First-principles data

We ran r2SCAN+D3(BJ) on AsGaInP (R3m) ((0001) in-plane biaxial strain of -0.5%) and found that its E(ε) − E(0) is 0.662 meV per atom and its direction-averaged in-plane stress σ<sub>ip</sub> (positive for tension) is -0.765 GPa.